Y3Rh2LiIn3 (P-62m); v2-sregTM; density of states N(E) averaged over approximately E_F ± 0.2 eV 0.576 states/eV per atom
TiSb3P (Pm), uniaxial strain ∥ [010]: +3%, transverse dimensions constant; GGA-PBEsol; density of states N(E) averaged over approximately E_F ± 0.2 eV 0.716 states/eV per atom; σ (uniaxial, tension positive) 2.719 GPa
Ti5Zn3 (Cmmm), with the lattice vectors of Ti5Al3; DFT-LDA; density of states N(E) averaged over approximately E_F ± 0.2 eV 1.297 states/eV per atom
LiNbPt2 (P4/mmm), ε_biax = -1% in the (001) plane; r²SCAN (remark: doubtful); mean Fermi velocity ⟨v_F⟩ 5.884 10⁵ m/s; strain energy per atom 2.229 meV atom⁻¹
Zr3Ir2Cu (P4/mmm); HSE; calculated bandgap 0.00 eV
OsSbP (Pmn2_1); r²SCAN; polycrystalline transverse sound velocity 3.418 km s⁻¹; θ_D from the mean sound velocity 428.7 K
vanadium nitride (I4/mmm); r²SCAN; mass density 6.233 g cm⁻³; average distance from each atom to its closest neighbor 2.049 Å; a 2.906 Å; c 4.097 Å; average V-site bond length (6 nearest neighbors) 2.053 Å; vs observed: VN (cubic, Fm-3m): density = 6.04 g/cm³
BaSnCl4 (P4/mmm); r²SCANh; calculated minimum direct energy gap 4.500 eV